First-principles data

Task: estimate the r²SCAN result for Ag₂CdIn₂ (space group C2/m).
Answer: number of electrons in occupied 4d states per Ag atom 9.8, Ag 4d-band center vs. EF (occupied states) -5.64 eV, number of electrons in occupied 4d states per Cd atom 10, Cd 4d-band center vs. EF (occupied states) -9.65 eV, number of electrons in occupied 5s states per In atom 1.3 and In 5s-band center vs. EF (occupied states) -5.88 eV

Task: estimate the r²SCAN result for Na₂O₆OsSr (space group P2₁/c).
Answer: number of electrons in occupied 5d states per Os atom 4.6, centre of gravity of the occupied Os 5d states with respect to the top of the valence band -5.43 eV, number of electrons in occupied 2p states per O atom 4.9 and centre of gravity of the occupied O 2p states with respect to the top of the valence band -1.92 eV

Q: What does r2SCAN+U give for Cl₆CsPuTl₂ (space group P2₁/c)?
A: The number of electrons in occupied 5p states per Cs atom is 6.0, the centre of gravity of the occupied Cs 5p states with respect to the top of the valence band is -7.75 eV, the number of electrons in occupied 6s states per Tl atom is 1.9, the centre of gravity of the occupied Tl 6s states with respect to the top of the valence band is -4.01 eV, the number of electrons in occupied 6p states per Tl atom is 0.7 and the number of electrons in occupied 6d states per Pu atom is 1.8.

Task: estimate the r²SCAN result for BaSi₄Y (space group Pbam).
Answer: number of electrons in occupied 5p states per Ba atom 6.0, Ba 5p-band center vs. EF (occupied states) -13.66 eV, number of electrons in occupied 4d states per Y atom 2.4, Y 4d-band center vs. EF (occupied states) -2.45 eV, number of electrons in occupied 3p states per Si atom 3.0 and Si 3p-band center vs. EF (occupied states) -3.75 eV

Q: What does r²SCAN give for Zr8Sn2C3N3 (space group P-3m1)?
A: The number of electrons in occupied 4d states per Zr atom is 2.8, the Zr 4d-band center vs. EF (occupied states) is -3.40 eV, the number of electrons in occupied 5s states per Sn atom is 1.4, the Sn 5s-band center vs. EF (occupied states) is -7.85 eV, the number of electrons in occupied 5p states per Sn atom is 2.8 and the Sn 5p-band center vs. EF (occupied states) is -3.32 eV.

Task: estimate the r²SCAN result for Ga₂PdY₂ (space group C2/m).
Answer: number of electrons in occupied 4d states per Y atom 1.9, Y 4d-band center vs. EF (occupied states) -1.95 eV, number of electrons in occupied 4d states per Pd atom 9.2, Pd 4d-band center vs. EF (occupied states) -3.36 eV, number of electrons in occupied 4s states per Ga atom 1.1 and Ga 4s-band center vs. EF (occupied states) -6.35 eV

Q: What does r²SCAN give for CaO₁₃P₃Sn₃ (space group P2₁/m)?
A: The number of electrons in occupied 5s states per Sn atom is 1.2, the Sn 5s-band center vs. EF (occupied states) is -6.31 eV, the number of electrons in occupied 5p states per Sn atom is 1.0, the Sn 5p-band center vs. EF (occupied states) is -7.00 eV, the number of electrons in occupied 3p states per P atom is 1.1 and the P 3p-band center vs. EF (occupied states) is -7.90 eV.

Q: What does r²SCAN give for In₄La₅ (space group C2/m)?
A: The number of electrons in occupied 5p states per In atom is 2.2 and the In 5p-band center vs. EF (occupied states) is -1.25 eV.

Task: estimate the r2SCAN+rVV10 result for AsCs₃Se₄ (space group Pnma).
Answer: number of electrons in occupied 5p states per Cs atom 6.0, centre of gravity of the occupied Cs 5p states with respect to the top of the valence band -7.73 eV, number of electrons in occupied 4s states per As atom 1.5, centre of gravity of the occupied As 4s states with respect to the top of the valence band -12.07 eV, number of electrons in occupied 4p states per As atom 2.9 and number of electrons in occupied 4p states per Se atom 4.8

Q: What does r²SCAN give for Al₂Ir₂MnTi₂Zn (space group P-4m2)?
A: The number of electrons in occupied 3d states per Zn atom is 9.9, the Zn 3d-band center vs. EF (occupied states) is -8.03 eV, the number of electrons in occupied 3p states per Al atom is 2.6 and the Al 3p-band center vs. EF (occupied states) is -3.84 eV.

Q: What does r²SCAN give for Al₄Ca₂GaPt₃ (space group P-4m2)?
A: The number of electrons in occupied 5d states per Pt atom is 9.1, the Pt 5d-band center vs. EF (occupied states) is -3.87 eV, the number of electrons in occupied 4s states per Ga atom is 1.1, the Ga 4s-band center vs. EF (occupied states) is -7.01 eV, the number of electrons in occupied 4p states per Ga atom is 2.5 and the Ga 4p-band center vs. EF (occupied states) is -3.47 eV.

Q: What does r²SCAN give for LaMg2Pd (space group Cmcm)?
A: The number of electrons in occupied 5d states per La atom is 2.6, the La 5d-band center vs. EF (occupied states) is -1.77 eV, the number of electrons in occupied 4f states per La atom is 0.2, the La 4f-band center vs. EF (occupied states) is -1.50 eV, the number of electrons in occupied 4d states per Pd atom is 9.5 and the Pd 4d-band center vs. EF (occupied states) is -3.35 eV.